First-principles data

Calculations on the 3-cation-layer rutile (P42/mnm) SnO2(101) slab in vacuum (bare) with one-shot HSE06 on r²SCAN+rVV10 orbitals and geometries (remark: not checked against measurements; the k-mesh can miss a band edge) yield an electron affinity (from the bulk band edge, mean of both faces) of 5.92 eV.
Calculations on an isolated slab with 4 metal-atom layers built from bulk ferroelectric Pca21 Hf0.5Zr0.5O2 in the (001) orientation (polar axis c, Hf and Zr in alternate planes, with 2 H2O taken up on each face per 26 Å² cell) with one-shot HSE06 on r²SCAN+rVV10 orbitals and geometries (remark: not checked against measurements; it may have no barrier to the lower form; sensitive to the arrangement of H; only metastable; the k-mesh can miss a band edge) yield an electron affinity (from the bulk band edge, polarization's positive face) of -0.28 eV and an electron affinity (from the bulk band edge, polarization's negative face) of 0.29 eV.
With r²SCAN+rVV10, we obtain for a free-standing (001) film of 6 cation layers cut from polar orthorhombic (Pca21) HfO2 (polar axis c, 1×2 cell, with 2 × (OH⁻ added on the positive face and H⁺ added on the negative face), doped with 1 N for O and 1 F for O per 52 Å² cell, dopants in the outermost cation layer at the polarization's positive face) (remark: not checked against measurements; includes a lasting rearrangement of the host; sensitive to the arrangement of H; the k-mesh can miss a band edge) an electron affinity (polarization's positive face) of 2.16 eV and an electron affinity (polarization's negative face) of 1.64 eV.
With r²SCAN+rVV10, we obtain for a free-standing (100) film of 6 cation layers cut from α-PbO2-type (Pbcn) TiO2 (indexed on a 4.5 × 5.5 × 4.9 Å cell, with 1 HF taken up on each face per 27 Å² cell) (remark: not checked against measurements; sensitive to the arrangement of H; the k-mesh can miss a band edge) an electron affinity (from the bulk band edge, mean of both faces) of 5.25 eV.